First-principles data

At the ωB97M-V/SMD//B3LYP-D4 with no outer waters level, aqueous [Au(C2H6NO)(H2O)2]²⁺ (square planar, singlet, ligand bound by 1 alcohol O and 1 amine N; ligand, in any protonation state: ethanolamine) shows a HOMO energy of -10.742 eV, a LUMO energy (may be a diffuse state) of -1.748 eV, a continuum solvation energy of -950.6 kJ/mol and a dipole moment (about the center of mass) of 8.64 D.

According to ωB97M-V/SMD//B3LYP-D4 with no outer waters, SbOF4(OH)²⁻ (aq) (singlet with an octahedral ligand arrangement) has a HOMO energy of -9.894 eV, a LUMO energy (may be a diffuse state) of 0.419 eV, a continuum solvation energy of -881.3 kJ/mol and a dipole moment (about the center of mass) of 5.74 D.

At the ωB97M-V/SMD//B3LYP-D4 with no outer waters level, [Ba(C6H4O2)(H2O)6] dissolved in water (distorted dodecahedral, singlet, ligand bound by 2 phenolic O; ligand, in any protonation state: catecholate) shows a HOMO energy of -6.914 eV, a LUMO energy (may be a diffuse state) of 0.335 eV, a continuum solvation energy of -242.5 kJ/mol and a dipole moment of 22.03 D.

According to ωB97M-V/SMD//B3LYP-D4 with no outer waters, [Sn(C6H4O2)2(H2O)2] dissolved in water (distorted octahedral, singlet, ligand bound by 4 phenolic O; ligand, in any protonation state: catecholate) has a HOMO energy of -7.944 eV, a LUMO energy (may be a diffuse state) of 0.238 eV, a continuum solvation energy of -183.9 kJ/mol and a dipole moment of 14.76 D.

According to ωB97M-V/SMD//B3LYP-D4 with no outer waters, [GeF(OH)(H2O)2] dissolved in water (sawhorse geometry, spin singlet) has a HOMO energy of -9.207 eV, a LUMO energy (may be a diffuse state) of 0.994 eV, a continuum solvation energy of -100.3 kJ/mol and a dipole moment of 7.04 D.

At the ωB97M-V/SMD//B3LYP-D4 with no outer waters level, [Pb(HSO4)(H2O)5]+ in aqueous media (roughly octahedral, singlet, ligand bound by 1 sulfuryl O, protonated at sulfuryl O; ligand, in any protonation state: sulfate) shows a HOMO energy of -10.481 eV, a LUMO energy (may be a diffuse state) of 0.502 eV, a continuum solvation energy of -507.9 kJ/mol and a dipole moment (about the center of mass) of 22.88 D.

According to ωB97M-V/SMD//B3LYP-D4 with no outer waters, [WF4(H2O)2] dissolved in water (spin-1 octahedral complex) has a HOMO energy of -8.041 eV, a LUMO energy (may be a diffuse state) of 0.381 eV, a continuum solvation energy of -142.5 kJ/mol and a dipole moment of 2.18 D.

According to ωB97M-V/SMD//B3LYP-D4 with no outer waters, aqueous [Hg(C6H5N3)(H2O)5]²⁺ (distorted octahedral, singlet, ligand bound by 1 ring N, protonated at ring N; ligand, in any protonation state: benzotriazole) has a HOMO energy of -9.453 eV, a LUMO energy (may be a diffuse state) of -0.058 eV, a continuum solvation energy of -805.4 kJ/mol and a dipole moment (about the center of mass) of 6.48 D.

According to ωB97M-V/SMD//B3LYP-D4 with no outer waters, aqueous [Cr(H3SiO4)2(H2O)4]⁺ (octahedral, quartet, ligand bound by 2 O, protonated at O ×6; ligand, in any protonation state: silicate) has a HOMO energy of -10.230 eV, a LUMO energy (may be a diffuse state) of 0.347 eV, a continuum solvation energy of -411.4 kJ/mol and a dipole moment (about the center of mass) of 17.98 D.

According to ωB97M-V/SMD//B3LYP-D4 with no outer waters, [Ce(C2H3O2)2(OH)(H2O)3] dissolved in water (distorted dodecahedral, doublet, ligand bound by 4 carboxyl O; ligand, in any protonation state: acetate) has a HOMO energy of -8.195 eV, a LUMO energy (may be a diffuse state) of 0.396 eV, a continuum solvation energy of -198.0 kJ/mol and a dipole moment of 8.81 D.

At the ωB97M-V/SMD//B3LYP-D4 with no outer waters level, aqueous [PbBr(H2O)4]⁺ (roughly square pyramidal, singlet) shows a HOMO energy of -9.398 eV, a LUMO energy (may be a diffuse state) of 0.502 eV, a continuum solvation energy of -385.1 kJ/mol and a dipole moment (about the center of mass) of 16.72 D.

According to ωB97M-V/SMD//B3LYP-D4 with no outer waters, the aqueous [TeO(HO2)(OH)2]⁻ ion (seesaw, singlet, ligand bound by 1 O, protonated at O; ligand, in any protonation state: peroxide) has a HOMO energy of -9.141 eV, a LUMO energy (may be a diffuse state) of 0.681 eV, a continuum solvation energy of -302.4 kJ/mol and a dipole moment (about the center of mass) of 7.35 D.